Calculated properties

## silanol-terminated SiO2(101) in the α-cristobalite structure, α_OH = 4.9 OH/nm² (single silanols only), reaction O-SbCl2* + H2O → O-SbCl(OH)* + HCl (co-reactant's ligand exchange; following O-H* + SbCl3 → O-SbCl2* + HCl; the grafted Sb is bonded to one O of the surface), 1.63 nm² slab cell
rev-vdW-DF2//r2SCAN+rVV10 results
remark: r2SCAN+rVV10 missed its lab check on barriers; a barrierless path may exist; the products lie above the transition state; the saddle covers only part of the step
ΔE‡ (from the adsorbed state): 0.72 eV
apparent barrier referenced to separated reactants: -0.01 eV
effective energy barrier including the desorption step (largest climb from any state to any later state): 1.17 eV